Computed values

Task: estimate the HSE06 result for one Cl atom replacing one O atom in amorphous Ga-Zn oxide (Ga:Zn atomic ratio 5:1) (avg. over sites) (remark: a learned potential made the glass; not checked against measurements; a lower hop is often missed; one hop doesn't show how mobile it is).
Answer: lowest single-jump migration energy of Cl (charge +1) 1.64 eV

Q: What does r2SCAN give for H_O in a-InAlO (In:Al = 2:1) (avg. over sites) (remark: a learned potential made the glass; not checked against measurements)?
A: The ΔE‡ of the lowest-barrier hop from H on metal to hydroxyl, defect charge +1 is 1.07 eV.

Q: What does HISS give for H_i in a-In-Nb-O (In:Nb = 5:1) (avg. over sites) (remark: a learned potential made the glass; not checked against measurements)?
A: The lowest single-step proton hopping barrier between O atoms, charge state +1 is 0.73 eV.

Q: What does DD-PBE0 give for one Cl atom replacing one O atom in amorphous In-Ga oxide (In:Ga atomic ratio 2:1) (avg. over sites) (remark: a learned potential made the glass; not checked against measurements; a lower hop is often missed; one hop doesn't show how mobile it is)?
A: The lowest single-jump migration energy of Cl (charge +1) is 1.64 eV.

Task: estimate the HISS result for F_i in low-density a-InGaZnO$_4$ (ρ = 5.24 g/cm³) (avg. over sites) (remark: a learned potential made the glass; not checked against measurements; a lower hop is often missed; one hop doesn't show how mobile it is).
Answer: lowest single-jump migration energy of F (charge -1) 1.00 eV

Q: What does HSE06 give for H_i in a-In-Sn-O (In:Sn = 9:1) (avg. over sites) (remark: a learned potential made the glass; not checked against measurements; in r2SCAN it would probably ionise first at some sites; a larger cell would probably lower r2SCAN's barrier at some sites)?
A: The lowest single-jump barrier, M–H → M′–H, charge -1 is 0.75 eV.